At the HSE06 hybrid DFT level, Ag2Si2Tb (I4/mmm) shows a density of states within about 0.4 eV of the Fermi energy of 0.189 states/eV per atom, a spin polarization P close to the Fermi level of 2.44 % and a maximum atom-resolved spin moment of 6.084 μB.

At the DFT-LDA level, BaCaCu2Si2 (P-3m1) shows a density of states within about 0.4 eV of the Fermi energy of 0.614 states/eV per atom.

At the GGA-PBEsol level, a Cu_Ru center in Mn4RuTa (F-43m) (1 in 4) (remark: doubtful: the average over energy may be far from the value at the Fermi level itself, and can even change the other way) shows a density of states within about 0.4 eV of the Fermi energy of 1.247 states/eV per atom.

At the r2SCAN meta-GGA level, a Hf_Mn center in AlMn (P4/mmm) (1 in 16) shows a density of states within about 0.4 eV of the Fermi energy of 0.514 states/eV per atom, a spin polarization P close to the Fermi level of -40.04 %, a total spin moment m_s of the cell of 39.25 μB and a maximum atom-resolved spin moment of 2.970 μB.

At the GGA-PBEsol level, FeZnZr6 (C2/m) shows a density of states within about 0.4 eV of the Fermi energy of 0.949 states/eV per atom, a spin polarization P close to the Fermi level of 1.31 % and a maximum atom-resolved spin moment of 0.748 μB.

At the EV93 level, a neutral Ni vacancy (next to 12 Co) in MnCo5Ni2 (P4/mmm) (32-atom cell) shows a density of states within about 0.4 eV of the Fermi energy of 1.007 states/eV per atom, a spin polarization P close to the Fermi level of -57.07 %, a total spin moment m_s of the cell of 52.44 μB and a maximum atom-resolved spin moment of 3.304 μB.

According to r2SCAN meta-GGA, a Sn_Ge center in GeNiPd (P4/nmm) (1 in 8) has a density of states within about 0.4 eV of the Fermi energy of 0.224 states/eV per atom.

At the r2SCAN+D4 level, a Be_Mg center in AlB2-type B2Mg (1 in 24) shows a density of states within about 0.4 eV of the Fermi energy of 0.202 states/eV per atom.

At the r2SCAN+SOC level, a Sc_Zr center in Ge3Hf3Zr2 (P63/mcm) (1 in 8) shows a density of states within about 0.4 eV of the Fermi energy of 0.485 states/eV per atom.

At the r2SCAN-L level, Cu4GaY (Cmmm) shows a density of states within about 0.4 eV of the Fermi energy of 0.477 states/eV per atom.

According to r2SCAN meta-GGA, a Mg_Ti center in C54-Si2Ti (12.5% Mg) has a density of states within about 0.4 eV of the Fermi energy of 0.343 states/eV per atom.

According to r2SCAN meta-GGA, Nb6FeSn (Pm-3) has a density of states within about 0.4 eV of the Fermi energy of 0.983 states/eV per atom.

According to HSE06 hybrid DFT, a neutral H_i center in Au5Pt4 (I4/mmm) (27-atom cell) has a density of states within about 0.4 eV of the Fermi energy of 0.461 states/eV per atom.

According to GGA-PBEsol, a neutral Pt_i center in AsO6PbPt (P312) (27-atom cell) has a density of states within about 0.4 eV of the Fermi energy of 0.310 states/eV per atom.

At the GGA-PBEsol level, AlNTi2 (P63/mmc) shows a density of states within about 0.4 eV of the Fermi energy of 0.442 states/eV per atom.

At the GGA-PBEsol level, Au5Ir (P-1) shows a density of states within about 0.4 eV of the Fermi energy of 0.550 states/eV per atom and a spin polarization P close to the Fermi level of -1.70 %.

At the GGA-PBEsol level, Br substituting for S (site 2 of 3) in Cu3AsS4 (Pmn21) (1 in 16) shows a density of states within about 0.4 eV of the Fermi energy of 0.356 states/eV per atom.

According to SOGGA, a neutral Ba vacancy in Ba3Nb4O12 (Im-3m) (38-atom cell) (remark: doubtful: the k-mesh, or the interpolation on it, may be too coarse) has a density of states within about 0.4 eV of the Fermi energy of 0.152 states/eV per atom.

At the r2SCAN-L level, CrRuIr6 (P4/mmm) shows a density of states within about 0.4 eV of the Fermi energy of 0.942 states/eV per atom, a spin polarization P close to the Fermi level of 6.56 % and a maximum atom-resolved spin moment of 2.097 μB.

At the v2-sregTM level, Ir3Ta (R-3m) shows a density of states within about 0.4 eV of the Fermi energy of 0.400 states/eV per atom.

According to GGA-PBEsol, a neutral Sb vacancy (8-fold site) in La3ZrSb5 (P63/mcm) (36-atom cell) has a density of states within about 0.4 eV of the Fermi energy of 0.394 states/eV per atom.

According to GGA-PBEsol, NiCuZnAl (P4mm) has a density of states within about 0.4 eV of the Fermi energy of 0.350 states/eV per atom.

At the HSE06 hybrid DFT level, a Zn_Mg center in BiMg2Pd (P4/mmm) (1 in 16) shows a density of states within about 0.4 eV of the Fermi energy of 0.304 states/eV per atom.

At the WC level, Ge6Mo9W (C2) shows a density of states within about 0.4 eV of the Fermi energy of 0.690 states/eV per atom.